crystal & symmetry & theory & result \\
\hline
orthorhombic Mn2Ni5Al & #69 & DFT (r2SCAN) & largest spin moment within a sphere 3.55 μB \\
hexagonal Zr4InC2Te & #187 & DFT (r2SCAN) & mean Bader charge (Zr) 1.64 e; mean Bader charge (In) -0.96 e; mean Bader charge (C) -2.24 e; mean Bader charge (Te) -1.14 e \\
orthorhombic Y5Mn2C7 & #65 & DFT (r2SCAN) & formation energy -0.38 eV per atom \\
rhombohedral SrAg2Zn9 & #166 & DFT (r2SCAN) & wavelength (dip in reflectance) 670 nm; reflectance (dip in reflectance) 64 % \\